Crystal; Space group; Case; Method; Result
BC8 Si; -; under biaxial strain of +1% in the (111) plane, other dimensions fixed; vdW-DF2; "elastic strain energy 2.207 meV atom⁻¹; half-trace of the in-plane stress tensor (compression negative) 1.685 GPa"
Cu₂HfSTe₂; C2/m; -; DFT (PBEsol); "GH 24.74 GPa; Young's modulus (Voigt–Reuss–Hill average) 64.23 GPa; isotropic Poisson ratio (VRH) 0.298; longitudinal wave speed cL in a polycrystal 3.414 km s⁻¹; polycrystalline shear wave velocity 1.831 km s⁻¹"